1. Mg$_2$TaSe$_3$ in P$\bar{3}$m1, trigonal: RPA@r2SCAN energy of formation -0.9 eV/atom
2. Hf3V2Se9Te in P3m1: rVV10 energy of formation -1.0 eV/atom